Simulation summary

optB88-vdW//r2SCAN+rVV10 gives the reaction O-[C3H9Si]* + Ru(EtCp)(NC4H4) → O-Ru(NC4H4)* + [C3H9Si]EtCp (Ru(EtCp)(NC4H4) = (ethylcyclopentadienyl)(pyrrolyl)ruthenium) at a full inhibitor layer of (dimethylamino)trimethylsilane (bound by SiMe3(NMe2) + H* → SiC3H9* + C2H7N; 2.8 per nm²), less one molecule per cell, on a-SiO2 with a surface OH coverage of 4.1 per nm² (slab cell with a surface area of 1.45 nm²) (remark: not checked against measurements; a higher saddle may lie on the way; from a constrained structure, not a true saddle; one patch of a glass that a learned potential made; the slab has a lower form) a transition-state level, with the zero of energy at the separated reactants of 2.94 eV and an energy barrier with respect to the adsorbed state of 3.91 eV. HSE06-D3(BJ)//r2SCAN+rVV10 predicts that the reaction Ru(tmm)(CO)3 → Ru(tmm)(CO)2* + CO (Ru(tmm)(CO)3 = tricarbonyl(trimethylenemethane)ruthenium) at a full inhibitor layer of aniline (bound by aniline + OH* → C6H6N* + H2O; 3.6 per nm²), less one molecule per cell, on wurtzite CoO(0001) with 5.7 bridging OH per nm² (a model of cobalt's native oxide) (1.40 nm² cell) (remark: not checked against measurements; from a constrained structure, not a true saddle) has a transition-state level, with the zero of energy at the separated reactants of 1.38 eV, an energy barrier with respect to the adsorbed state of 2.13 eV and a TS energy on the inhibited surface relative to that on the uninhibited surface, each at its best site of 0.20 eV. r2SCAN+rVV10 gives the reaction CCTBA → C12H9Co2O6* + H* (by C-H scission; CCTBA = dicobalt hexacarbonyl tert-butylacetylene) at a full inhibitor layer of aniline (bound by aniline → C6H6N* + ½ H2; 1.9 per nm²) on clean ruthenium (0001) surface (slab cell with a surface area of 1.57 nm²) (remark: not checked against measurements; other bonds change too; the inhibitors move aside, over an unknown barrier; the top may be a constrained point on the way into the layer) a transition-state level, with the zero of energy at the separated reactants of -0.93 eV and a TS energy on the inhibited surface relative to that on the uninhibited surface, each at its best site of 6.10 eV. r2SCAN+rVV10 gives the reaction Hf(NMe2)4 → Hf(NMe2)3* + NMe2* (Hf(NMe2)4 = tetrakis(dimethylamido)hafnium) at a full inhibitor layer of phenylphosphonic acid (bound by PhPO3H2 → PC6H6O3* + ½ H2; 2.0 per nm²) on clean tungsten (110) surface (slab cell with a surface area of 1.48 nm²) (remark: not checked against measurements; from a constrained structure, not a true saddle) a transition-state level, with the zero of energy at the separated reactants of 1.15 eV, an energy barrier with respect to the adsorbed state of 2.17 eV and a TS energy on the inhibited surface relative to that on the uninhibited surface, each at its best site of 4.73 eV. ωB97M-V//r2SCAN+rVV10 gives the reaction O-H* + ZnEt2 → O-ZnEt* + C2H6 (ZnEt2 = diethylzinc) at a full inhibitor layer of butanethiol (bound by BuSH + OH* → C4H9S* + H2O; 3.3 per nm²), less one molecule per cell, on a-HfO2 with a surface OH coverage of 6.7 per nm² (slab cell with a surface area of 1.19 nm²) (remark: not checked against measurements; one patch of a glass that a learned potential made) a transition-state level, with the zero of energy at the separated reactants of -0.07 eV, an energy barrier with respect to the adsorbed state of 0.73 eV, a TS energy on the inhibited surface relative to that on the uninhibited surface, each at its best site of 0.19 eV, a reaction energy from the separated reactants to the adsorbed products of -2.15 eV and a ΔE_rxn (separated reactants → separated products) of -1.68 eV. rev-vdW-DF2//r2SCAN+rVV10 gives the reaction [C4H7O2]* + MoCl5 → Cl* + [C4H7O2]MoCl4* at a full inhibitor layer of butanoic acid (bound by nPrCOOH → C4H7O2* + ½ H2; 5.6 per nm²) on pristine (100) surface of TiN (slab cell with a surface area of 1.78 nm²) (remark: not checked against measurements; from a constrained structure, not a true saddle) a transition-state level, with the zero of energy at the separated reactants of 2.51 eV. HSE06-D3(BJ)//r2SCAN+rVV10 gives the reaction O-H* + Ru(tmm)(CO)3 → O-Ru(CO)3(tmm·H)* (Ru(tmm)(CO)3 = tricarbonyl(trimethylenemethane)ruthenium) at a full inhibitor layer of (dimethylamino)trimethylsilane (bound by SiMe3(NMe2) + H* → SiC3H9* + C2H7N; 3.3 per nm²), less one molecule per cell, on Si0.5Ge0.5(100):OH,H with OH on Si and H on Ge in each dimer, alternating sides along the row (slab cell with a surface area of 1.22 nm²) (remark: not checked against measurements; one random arrangement of the alloy) a transition-state level, with the zero of energy at the separated reactants of 1.00 eV, an energy barrier with respect to the adsorbed state of 1.59 eV, a TS energy on the inhibited surface relative to that on the uninhibited surface, each at its best site of 0.58 eV and a reaction energy from the separated reactants to the adsorbed products of -0.05 eV. r2SCAN+rVV10 predicts that the reaction InCp → In* + C5H5* (InCp = (cyclopentadienyl)indium) at a full inhibitor layer of (dimethylamino)trimethylsilane (bound by SiMe3(NMe2) → SiC5H14N* + ½ H2; 2.0 per nm²) on bare Mo(110) (1.54 nm² cell) (remark: not checked against measurements; a higher saddle may lie on the way; from a constrained structure, not a true saddle; the inhibitors move aside, over an unknown barrier; the top may be a constrained point on the way into the layer) has a transition-state level, with the zero of energy at the separated reactants of 0.06 eV and a TS energy on the inhibited surface relative to that on the uninhibited surface, each at its best site of 2.65 eV. HSE06-D3(BJ)//r2SCAN+rVV10 predicts that the reaction O-[C5H13O2Si]* + HfCl4 → O-HfCl3* + [C5H13O2Si]Cl at a full inhibitor layer of trimethoxy(propyl)silane (bound by Si(nPr)(OMe)3 + H* → SiC5H13O2* + CH4O; 2.0 per nm²) on amorphous WO3 with 4.1 × 10¹⁴ OH/cm² (model of W native oxide) (slab cell with a surface area of 1.46 nm²) (remark: not checked against measurements; from a constrained structure, not a true saddle; one patch of a glass that a learned potential made) has a transition-state level, with the zero of energy at the separated reactants of 1.46 eV and an energy barrier with respect to the adsorbed state of 2.44 eV. r2SCAN+rVV10 gives the reaction Mn(iPr-amd)2 → Mn(iPr-amd)* + iPr-amd* (Mn(iPr-amd)2 = bis(N,N'-diisopropylacetamidinato)manganese) on clean copper (111) surface (slab cell with a surface area of 1.48 nm²) (remark: this method missed its lab check on barriers; from a constrained structure, not a true saddle) a transition-state level, with the zero of energy at the separated reactants of -2.25 eV. RPBE//r2SCAN+rVV10 predicts that the reaction Ru(acac)2(CO)2 → Ru(acac)(CO)2* + acac* (Ru(acac)2(CO)2 = bis(acetylacetonato)dicarbonylruthenium) on bare Co(0001) (1.47 nm² cell) (remark: r2SCAN+rVV10 missed its lab check on barriers; a higher saddle may lie on the way) has a transition-state level, with the zero of energy at the separated reactants of 2.87 eV. optB88-vdW//r2SCAN+rVV10 gives the reaction [C6H6N]H* + Ru(EtCp)2 → [C6H6N]Ru(EtCp)* + EtCpH (Ru(EtCp)2 = bis(ethylcyclopentadienyl)ruthenium) at a full inhibitor layer of aniline (bound by aniline → aniline*; 0.9 per nm²) on amorphous Al2O3 with 7.2 F per nm² (1.11 nm² cell) (remark: not checked against measurements; an unconfirmed saddle; one patch of a glass that a learned potential made; the slab has a lower form) a transition-state level, with the zero of energy at the separated reactants of 0.75 eV and an energy barrier with respect to the adsorbed state of 1.88 eV. HSE06-D3(BJ)//r2SCAN+rVV10 predicts that the reaction O-H* + Ru(EtCp)2 → O-Ru(EtCp)* + EtCpH (Ru(EtCp)2 = bis(ethylcyclopentadienyl)ruthenium) at a full inhibitor layer of (dimethylamino)trimethylsilane (bound by SiMe3(NMe2) + H* → SiC3H9* + C2H7N; 2.8 per nm²), less one molecule per cell, on wurtzite ZnO(0001) surface hydroxylated with 5.6 OH/nm² at bridging sites (slab cell with a surface area of 1.44 nm²) (remark: not checked against measurements; an unconfirmed saddle; the polar slab has an unscreened field) has a transition-state level, with the zero of energy at the separated reactants of 1.69 eV, an energy barrier with respect to the adsorbed state of 2.77 eV and a TS energy on the inhibited surface relative to that on the uninhibited surface, each at its best site of 0.71 eV. r2SCAN+rVV10 predicts that the reaction O-H* + Hf(NMe2)4 → O-Hf(NMe2)3* + HNMe2 (Hf(NMe2)4 = tetrakis(dimethylamido)hafnium) at a full inhibitor layer of (dimethylamino)trimethylsilane (bound by SiMe3(NMe2) + H* → SiC3H9* + C2H7N; 2.5 per nm²) on amorphous Si2N2O with 1.7 NH2, 3.4 OH and 3.4 NH per nm² (1.18 nm² cell) (remark: not checked against measurements; from a constrained structure, not a true saddle; its edge-sharing tetrahedra may be unusually reactive; one patch of a glass that a learned potential made; the slab has a lower form) has a transition-state level, with the zero of energy at the separated reactants of 3.22 eV, an energy barrier with respect to the adsorbed state of 3.91 eV and a TS energy on the inhibited surface relative to that on the uninhibited surface, each at its best site of 4.72 eV. HSE06-D3(BJ)//r2SCAN+rVV10 gives the reaction O-H* + MoF6 → O-MoF5* + HF (with that O pulled off the surface in the product's settled form) on a-InGaZnO4 with a surface OH coverage of 6.9 per nm² (slab cell with a surface area of 1.16 nm²) (remark: r2SCAN+rVV10 missed its lab check on barriers; one patch of a glass that a learned potential made; other bonds change too; the slab has a lower form) a transition-state level, with the zero of energy at the separated reactants of -1.24 eV. r2SCAN+rVV10 gives the reaction [C6H5N]H* + HfCl4 → [C6H5N]HfCl3* + HCl at a full inhibitor layer of aniline (bound by aniline → C6H6N* + ½ H2; 3.4 per nm²) on bare WC(0001), ending in W (0.88 nm² cell) (remark: not checked against measurements; from a constrained structure, not a true saddle; the layer has a lower form; the products lie above the transition state) a transition-state level, with the zero of energy at the separated reactants of 0.32 eV. r2SCAN+rVV10 predicts that the reaction MoCl5 → MoCl4* + Cl* at a full inhibitor layer of ethanol (bound by EtOH → C2H5O* + H*; 5.1 per nm²) on bare C54 TiSi2(001) surface (slab cell with a surface area of 1.57 nm²) (remark: not checked against measurements; the inhibitors move aside, over an unknown barrier; the slab has a lower form; the top may be a constrained point on the way into the layer) has a transition-state level, with the zero of energy at the separated reactants of -1.03 eV and a TS energy on the inhibited surface relative to that on the uninhibited surface, each at its best site of 6.23 eV. rev-vdW-DF2//r2SCAN+rVV10 predicts that the reaction MoO(OH)(acac)2* + H2 → MoHO(acac)2* + H2O on AlN(0001), with NH2 on three in four of the top Al atoms and NH3 on the rest, carrying the product of N-H* + MoO2(acac)2 → N-MoO(OH)(acac)2* (slab cell with a surface area of 1.00 nm²) (remark: not checked against measurements; the polar slab has an unscreened field; the precursor's own reaction is doubtful; the reference surface relaxed to a lower form) has a transition-state level, with the zero of energy at the separated reactants of 1.66 eV, a reaction energy from the separated reactants to the adsorbed products of 0.22 eV, a ΔE_rxn (separated reactants → separated products) of 0.78 eV and a by-product desorption energy of 0.56 eV. HSE06-D3(BJ)//r2SCAN+rVV10 predicts that the reaction O-H* + HfCl4 → O-HfCl3* + HCl at a full inhibitor layer of ethanol (bound by EtOH + OH* → C2H5O* + H2O; 3.4 per nm²), less one molecule per cell, on amorphous MoO3, OH coverage 4.1 nm⁻² (native MoOx model) (slab cell with a surface area of 1.46 nm²) (remark: not checked against measurements; from a constrained structure, not a true saddle; one patch of a glass that a learned potential made; the products lie above the transition state) has a transition-state level, with the zero of energy at the separated reactants of -0.54 eV and a TS energy on the inhibited surface relative to that on the uninhibited surface, each at its best site of -0.02 eV. optB88-vdW//r2SCAN+rVV10 predicts that the reaction N-H* + MoO2Cl2 → N-MoO2Cl* + HCl at a full inhibitor layer of butanethiol (bound by BuSH + NH2* → C4H9S* + NH3; 3.4 per nm²), less one molecule per cell, on Si(100)-(2×1), with one NH2 and one H on each dimer, and every NH2 on the same side of the row (1.18 nm² cell) (remark: not checked against measurements; an unconfirmed saddle) has a transition-state level, with the zero of energy at the separated reactants of 0.01 eV, an energy barrier with respect to the adsorbed state of 1.27 eV and a TS energy on the inhibited surface relative to that on the uninhibited surface, each at its best site of 0.71 eV. rev-vdW-DF2//r2SCAN+rVV10 predicts that the reaction [C2H3O2]* + Ru(EtCp)2 → EtCp* + [C2H3O2]Ru(EtCp)* (Ru(EtCp)2 = bis(ethylcyclopentadienyl)ruthenium) at a full inhibitor layer of acetic acid (bound by AcOH + OH* → C2H3O2* + H2O; 3.8 per nm²), less one molecule per cell, on disordered RuO2 layer on Ru(0001), with 3.8 OH per nm² (a model of ruthenium's native oxide) (1.57 nm² cell) (remark: not checked against measurements; from a constrained structure, not a true saddle; its electronic state is in doubt; one patch of a glass that a learned potential made; the reference layer relaxed to a lower form) has a transition-state level, with the zero of energy at the separated reactants of 1.82 eV and an energy barrier with respect to the adsorbed state of 2.60 eV. optB88-vdW//r2SCAN+rVV10 predicts that the reaction MoO2Cl2 → MoO2Cl* + Cl* at a full inhibitor layer of bis(dimethylamino)dimethylsilane (bound by SiMe2(NMe2)2 → SiC4H12N* + C2H6N*; 1.3 per nm²) on bare cubic TaN(100), distorted (1.54 nm² cell) (remark: not checked against measurements; from a constrained structure, not a true saddle; its electronic state is in doubt; the ideal slab's distortion is peculiar to this cell) has a transition-state level, with the zero of energy at the separated reactants of -5.26 eV and a TS energy on the inhibited surface relative to that on the uninhibited surface, each at its best site of -0.18 eV. r2SCAN+rVV10 gives the reaction Ru(tmm)(CO)3 → Ru(tmm)(CO)2* + CO* (Ru(tmm)(CO)3 = tricarbonyl(trimethylenemethane)ruthenium) at a full inhibitor layer of butanethiol (bound by BuSH → C4H9S* + H*; 2.5 per nm²), less one molecule per cell, on bare TiC(100) (1.21 nm² cell) (remark: not checked against measurements) a transition-state level, with the zero of energy at the separated reactants of -0.59 eV, an energy barrier with respect to the adsorbed state of 1.02 eV, a TS energy on the inhibited surface relative to that on the uninhibited surface, each at its best site of 0.09 eV and a reaction energy from the separated reactants to the adsorbed products of -0.61 eV.